Computed values

formula & symmetry & system & method & remark & result \\
\hline
SrCoNiP2 & I-4m2 & neutral Ni-on-Co antisite, 25-atom cell & PBEsol+DMFT & - & largest lasting magnetic moment of any d shell in the paramagnetic regime 0.278 μ_B; maximum equal-time d-shell moment 1.408 μ_B \\
Ru₄IrRhCo₈ & Pm & - & PBEsol+DMFT & - & largest lasting magnetic moment of any d shell in the paramagnetic regime 0.736 μ_B; maximum equal-time d-shell moment 1.629 μ_B; m*/m_band 1.844 \\
FeCo₄Al₃ & P4/mmm & - & PBEsol+DMFT & - & largest lasting magnetic moment of any d shell in the paramagnetic regime 2.512 μ_B; maximum equal-time d-shell moment 2.740 μ_B \\
YNi₂In & P6₃/mmc & neutral Y antisite on the In site, 32-atom host supercell & PBEsol+DMFT & - & largest lasting magnetic moment of any d shell in the paramagnetic regime 0.068 μ_B; maximum equal-time d-shell moment 0.991 μ_B \\
Na6Ag6Mn6Te11S & P31m & - & PBEsol+DMFT & not the ground state & largest lasting magnetic moment of any d shell in the paramagnetic regime 4.835 μ_B; maximum equal-time d-shell moment 4.852 μ_B \\
NdRh₂B₂C & I4/mmm & - & PBEsol+DMFT & - & largest lasting magnetic moment of any d shell in the paramagnetic regime 0.025 μ_B; maximum equal-time d-shell moment 1.226 μ_B; m*/m_band 1.052 \\
MnCoO4 & C2/m & - & PBEsol+DMFT & - & largest lasting magnetic moment of any d shell in the paramagnetic regime 2.907 μ_B; maximum equal-time d-shell moment 3.129 μ_B \\
LiTiPtAl & P4/nmm & - & PBEsol+DMFT & - & largest lasting magnetic moment of any d shell in the paramagnetic regime 0.141 μ_B; maximum equal-time d-shell moment 1.636 μ_B; m*/m_band 1.155 \\
Na₈Cu₅O₁₀ & Cm & - & PBEsol+DMFT & - & largest lasting magnetic moment of any d shell in the paramagnetic regime 0.731 μ_B; maximum equal-time d-shell moment 0.908 μ_B \\
Fe₃Si & Fm3̄m & Pd substituting for Fe (next to 8 Fe), 8.33% Pd doping & PBEsol+DMFT & - & largest lasting magnetic moment of any d shell in the paramagnetic regime 2.290 μ_B; maximum equal-time d-shell moment 2.574 μ_B \\
YB₆ & Pm3̄m & vanadium substituting for Y, substitution level 1/8 & PBEsol+DMFT & - & largest lasting magnetic moment of any d shell in the paramagnetic regime 2.793 μ_B; maximum equal-time d-shell moment 3.067 μ_B \\
Ti₄IrCo & P4/mmm & - & PBEsol+DMFT & - & largest lasting magnetic moment of any d shell in the paramagnetic regime 0.295 μ_B; maximum equal-time d-shell moment 1.647 μ_B; m*/m_band 1.293 \\